First-principles data

We ran PET-OMat-S (machine-learned potential) on Mg3Pt2Cd2 (space group R-3m) and found that its isotropic shear modulus μ (Hill approximation) is 14.42 GPa, its VRH Young's modulus is 40.76 GPa, its elastic stiffness constant C11 is 125.2 GPa, its elastic stiffness constant C12 is 104.2 GPa, its elastic stiffness constant C13 is 47.34 GPa and its elastic stiffness constant C33 is 94.03 GPa. We ran PBEsol on TlYbSe2 (space group P63/mmc) (remark: 4f levels left out) and found that its isotropic shear modulus μ (Hill approximation) is 25.79 GPa, its VRH Young's modulus is 65.31 GPa, its elastic stiffness constant C11 is 76.91 GPa, its elastic stiffness constant C12 is 27.75 GPa and its elastic stiffness constant C13 is 30.87 GPa. We ran PET-OMat-S (machine-learned potential) on intermetallic Hf3Co4Al (space group No. 166) (in the Hf3Ru4Al lattice) and found that its isotropic shear modulus μ (Hill approximation) is 67.04 GPa, its VRH Young's modulus is 168.4 GPa, its elastic stiffness constant C11 is 202.3 GPa, its elastic stiffness constant C12 is 65.29 GPa, its elastic stiffness constant C13 is 75.75 GPa and its elastic stiffness constant C33 is 196.7 GPa. When NaYbSe2 (sodium ytterbium selenide) (space group No. 194) is calculated with PBEsol (remark: 4f levels left out), the isotropic shear modulus μ (Hill approximation) is 23.02 GPa, the VRH Young's modulus is 58.73 GPa, the elastic stiffness constant C11 is 92.49 GPa, the elastic stiffness constant C12 is 26.36 GPa and the elastic stiffness constant C13 is 21.19 GPa. When AlGaS2Se (space group Cmc21) is calculated with MACE-MPA-0+D3(BJ) (machine-learned potential), the isotropic shear modulus μ (Hill approximation) is 24.11 GPa, the VRH Young's modulus is 60.56 GPa and the isotropic Poisson ratio (VRH) is 0.256. We ran MACE-MPA-0 (machine-learned potential) on CaMgAuSi2 (calcium magnesium gold silicide) (space group No. 119) (in the SrMgAuSi2 lattice) and found that its isotropic shear modulus μ (Hill approximation) is 28.97 GPa, its VRH Young's modulus is 73.36 GPa, its elastic stiffness constant C11 is 96.83 GPa, its elastic stiffness constant C12 is 16.34 GPa, its elastic stiffness constant C13 is 33.56 GPa and its elastic stiffness constant C33 is 116.9 GPa. We ran PBEsol on K2AgF3 (potassium silver fluoride) (space group No. 164) and found that its isotropic shear modulus μ (Hill approximation) is 6.63 GPa, its VRH Young's modulus is 18.96 GPa, its elastic stiffness constant C11 is 58.46 GPa, its elastic stiffness constant C12 is 42.21 GPa and its elastic stiffness constant C13 is 36.60 GPa. We ran MACE-MPA-0 (machine-learned potential) on intermetallic FePtAgCu (space group No. 119) and found that its isotropic shear modulus μ (Hill approximation) is 57.67 GPa, its VRH Young's modulus is 154.3 GPa, its elastic stiffness constant C11 is 216.3 GPa, its elastic stiffness constant C12 is 112.6 GPa, its elastic stiffness constant C13 is 143.8 GPa and its elastic stiffness constant C33 is 195.1 GPa. When intermetallic Ba4HgPb2 (space group No. 166) is calculated with SevenNet-l3i5 (machine-learned potential), the isotropic shear modulus μ (Hill approximation) is 9.28 GPa, the VRH Young's modulus is 24.40 GPa, the elastic stiffness constant C11 is 34.72 GPa, the elastic stiffness constant C12 is 16.84 GPa, the elastic stiffness constant C13 is 14.64 GPa and the elastic stiffness constant C33 is 36.25 GPa. When intermetallic Ti2FeCo (space group No. 123) is calculated with SevenNet-l3i5 (machine-learned potential), the isotropic shear modulus μ (Hill approximation) is 43.20 GPa, the VRH Young's modulus is 120.1 GPa, the elastic stiffness constant C11 is 260.6 GPa, the elastic stiffness constant C12 is 141.6 GPa, the elastic stiffness constant C13 is 144.7 GPa and the elastic stiffness constant C33 is 261.2 GPa. When LuZn2SbO6 (space group R3) is calculated with MACE-MPA-0 (machine-learned potential), the isotropic shear modulus μ (Hill approximation) is 63.35 GPa, the VRH Young's modulus is 140.8 GPa, the elastic stiffness constant C11 is 219.8 GPa, the elastic stiffness constant C12 is 69.54 GPa, the elastic stiffness constant C13 is 11.27 GPa and the elastic stiffness constant C33 is 56.85 GPa. When intermetallic Pt4Ag3 (space group No. 139) is calculated with SevenNet-l3i5 (machine-learned potential), the isotropic shear modulus μ (Hill approximation) is 38.81 GPa, the VRH Young's modulus is 108.6 GPa, the elastic stiffness constant C11 is 296.9 GPa, the elastic stiffness constant C12 is 106.3 GPa, the elastic stiffness constant C13 is 152.4 GPa and the elastic stiffness constant C33 is 207.3 GPa. We ran LDA on rock salt SnSe (Pmmn before relaxation) and found that its isotropic shear modulus μ (Hill approximation) is 36.20 GPa, its VRH Young's modulus is 90.16 GPa, its isotropic Poisson ratio (VRH) is 0.245, its polycrystalline longitudinal sound velocity is 4.098 km s⁻¹, its aggregate shear-wave velocity V_S is 2.381 km s⁻¹ and its θ_D from elastic constants is 266.5 K. Experiment gives SnSe (Pnma) a Young's modulus of 26.4 GPa (ultrasonic pulse echo), a Poisson's ratio of 0.37 (ultrasonic pulse echo), a longitudinal speed of sound of 2730 m/s (ultrasonic pulse echo) and a transverse speed of sound of 1250 m/s (ultrasonic pulse echo). Experiment gives SnSe (orthorhombic, Pnma) a Debye temperature of 210 K (80 K). Experiment gives SnSe (α, Pnma) a shear modulus of 16 GPa. When intermetallic TiRu7 (space group No. 225) is calculated with PET-OMat-S (machine-learned potential), the isotropic shear modulus μ (Hill approximation) is 126.2 GPa, the VRH Young's modulus is 325.7 GPa, the elastic stiffness constant C11 is 367.0 GPa, the elastic stiffness constant C12 is 206.1 GPa, the elastic stiffness constant C44 is 170.6 GPa and the isotropic Poisson ratio (VRH) is 0.291. When HfScLiCuSn4 (space group No. 25) is calculated with PET-OMat-S (machine-learned potential), the isotropic shear modulus μ (Hill approximation) is 37.47 GPa, the VRH Young's modulus is 95.85 GPa, the isotropic Poisson ratio (VRH) is 0.279, the polycrystalline longitudinal sound velocity is 3.978 km s⁻¹, the aggregate shear-wave velocity V_S is 2.202 km s⁻¹ and the θ_D from elastic constants is 266.2 K. When CIP (space group No. 59) is calculated with PET-OMat-S+D3(BJ) (machine-learned potential), the isotropic shear modulus μ (Hill approximation) is 6.64 GPa, the VRH Young's modulus is 15.07 GPa and the isotropic Poisson ratio (VRH) is 0.134. When Li2HgGeS3Se (space group No. 8) is calculated with PBEsol, the isotropic shear modulus μ (Hill approximation) is 15.82 GPa, the VRH Young's modulus is 42.10 GPa, the isotropic Poisson ratio (VRH) is 0.331, the polycrystalline longitudinal sound velocity is 3.778 km s⁻¹ and the aggregate shear-wave velocity V_S is 1.899 km s⁻¹. We ran PET-OMat-S (machine-learned potential) on Ga3PAs2 (space group No. 119) (in the In3PAs2 lattice) and found that its isotropic shear modulus μ (Hill approximation) is 28.62 GPa, its VRH Young's modulus is 55.46 GPa, its elastic stiffness constant C11 is 56.52 GPa, its elastic stiffness constant C12 is -5.11 GPa, its elastic stiffness constant C13 is 0.57 GPa and its elastic stiffness constant C33 is 51.51 GPa. We ran BLYP on BeHg3S4 (beryllium mercury sulfide) (space group No. 215) and found that its isotropic shear modulus μ (Hill approximation) is 21.71 GPa, its VRH Young's modulus is 56.84 GPa, its elastic stiffness constant C11 is 68.51 GPa, its elastic stiffness constant C12 is 40.31 GPa, its elastic stiffness constant C44 is 28.99 GPa and its isotropic Poisson ratio (VRH) is 0.309. When ordered Ca2IrPtAl0.5Ga0.5 (space group No. 5) is calculated with MACE-MPA-0 (machine-learned potential), the isotropic shear modulus μ (Hill approximation) is 37.76 GPa, the VRH Young's modulus is 98.11 GPa, the isotropic Poisson ratio (VRH) is 0.299, the polycrystalline longitudinal sound velocity is 4.034 km s⁻¹, the aggregate shear-wave velocity V_S is 2.160 km s⁻¹ and the θ_D from elastic constants is 259.7 K. We ran PBEsol on Cu3PS4 (space group No. 121) and found that its isotropic shear modulus μ (Hill approximation) is 36.46 GPa, its VRH Young's modulus is 96.81 GPa, its elastic stiffness constant C11 is 125.3 GPa, its elastic stiffness constant C12 is 75.98 GPa and its elastic stiffness constant C13 is 79.19 GPa. We ran MACE-MPA-0 (machine-learned potential) on TiC (space group P-6m2) (remark: doubtful: the cell is unstable against strain in DFT) and found that its isotropic shear modulus μ (Hill approximation) is 36.60 GPa, its VRH Young's modulus is 104.6 GPa, its elastic stiffness constant C11 is 372.6 GPa, its elastic stiffness constant C12 is 204.0 GPa, its elastic stiffness constant C13 is 165.0 GPa and its elastic stiffness constant C33 is 398.2 GPa. Experiment gives TiC (Fm-3m) a shear modulus of 186 GPa (single crystal, 298 K, carbon-deficient, C/Ti 0.91) and a Young's modulus of 460 GPa (293 K). When intermetallic AgCu5 (space group No. 10) is calculated with MACE-MPA-0 (machine-learned potential), the isotropic shear modulus μ (Hill approximation) is 40.86 GPa, the VRH Young's modulus is 110.2 GPa, the isotropic Poisson ratio (VRH) is 0.348, the polycrystalline longitudinal sound velocity is 4.425 km s⁻¹, the aggregate shear-wave velocity V_S is 2.134 km s⁻¹ and the θ_D from elastic constants is 302.7 K. We ran PET-MAD-S 1.6 (machine-learned potential) on ordered Sc0.6Al0.4N (space group No. 119) and found that its isotropic shear modulus μ (Hill approximation) is 64.34 GPa, its VRH Young's modulus is 170.5 GPa, its elastic stiffness constant C11 is 289.9 GPa, its elastic stiffness constant C12 is 58.75 GPa, its elastic stiffness constant C13 is 135.4 GPa and its elastic stiffness constant C33 is 223.1 GPa.